Crystal, Symmetry, System, Functional, Remark, Result
Ru₂P₃N, "Pm, No. 6", -, MACE-MPA-0 (machine-learned potential), -, atomic volume 13 Å³ per atom
CaAl2Se4, -, "(100) film, about 7 Å thick (on the ordered crystal's own axes)", LDA, -, ionization energy 6.2 eV
Mn₂Al, "I4/mmm, No. 139", -, LDA, -, N(E) within ~0.4 eV of EF 0.861 states/eV per atom
TaWS3Se, Cm, -, HISS, -, N(E) within ~0.4 eV of EF 0.313 states/eV per atom
Cd₂SnSeS₃, "P1, No. 1", -, PET-OMAD-S (machine-learned potential), -, atomic volume 26 Å³ per atom
Ir₂Rh₃, "P1̄, No. 2", "neutral missing Ir atom (next to 5 Ir and 7 Rh), supercell of 30 atoms", LDA, -, N(E) within ~0.4 eV of EF 1.205 states/eV per atom
YNb₂Ru₃(110) surface, "P4/mmm, No. 123", 6.7 Å thick film, HSE12, -, WF 4.1 eV
KNaSn₂Cl₆, "R3, No. 146", "neutral Na-on-Sn antisite (3-fold site), 30-site supercell, all Δμ = 0 relative to the elemental phases", PBEsol, -, E_form -1.0 eV
WNi2, Immm, -, PBEsol, without LO-TO splitting, highest Γ-point phonon frequency 269 cm^-1
Sr₂In₃Bi₂(110) surface, "C2/m, No. 12", 9.5 Å thick film, TM, -, N(E) within ~0.2 eV of EF 0.442 states/eV per atom
Hf2Zn2Ga, Cmmm, "(110) surface, 8.0 Å film", LDA, -, N(E) within ~0.2 eV of EF 0.869 states/eV per atom
ScGe₂TaO₈, "I4̄m2, No. 119", "N-on-O substitution (site 1 of 2), 1-in-32 replacement", PBEsol, -, energy of substitution 4.9 eV
K₂AsHF₆, "P1, No. 1", -, HSE06, -, lattice parameter a 4.839 Å; b-axis length 6.445 Å; c 6.988 Å
Ti₆CO₂, "P3̄1m, No. 162", "N-on-O substitution, 1-in-6 replacement", PBEsol, -, energy of substitution 1.7 eV
VP₄(001) surface, "C2/m, No. 12", 19.5 Å thick film, MACE-MPA-0 (machine-learned potential), -, γ_surf 1.4 J/m²
Li₂BeGeSe₄, "I4̄, No. 82", -, HSE03, -, directionally averaged hole effective mass (harmonic mean) 0.464 m₀
TiMn2Al, Fm-3m, -, LDA, -, N(E) within ~0.4 eV of EF 0.877 states/eV per atom; spin polarisation in the vicinity of the Fermi level -68.75 %; highest spin magnetic moment among all atomic sites 1.672 μ_B
Cs₃RbHg₄, "P1, No. 1", -, HSE12s+SOC, -, calculated band-gap energy 0.0 eV
KCl₂(010) surface, "C2/m, No. 12", 4.3 Å thick film, LDA, -, ionization energy 6.5 eV
MgMn₂F₆(0001) surface, "R3̄, No. 148", 10.1 Å thick film, HSE12, -, magnetization M 1.1 μ_B/atom
Na₂CN₂(100) surface, "C2/m, No. 12", 7.1 Å thick film, PBEsol, -, γ_surf 0.6 J/m²
Zr₂Se₃Te, -, 2D sheet, r2SCAN+rVV10, -, ionization energy 5.6 eV
LiCoPO₄, "C2/c, No. 15", "neutral missing O atom (3-fold site), 42-site supercell, all Δμ = 0 relative to the elemental phases", HSE06, doubtful: it includes the strain energy of another functional's geometry, E_form 4.7 eV
Ru₅Rh₂Al₇, "P2/m, No. 10", "Ag-on-Ru substitution (site 2 of 3), 1-in-10 replacement", HSE06, -, N(E) within ~0.4 eV of EF 0.252 states/eV per atom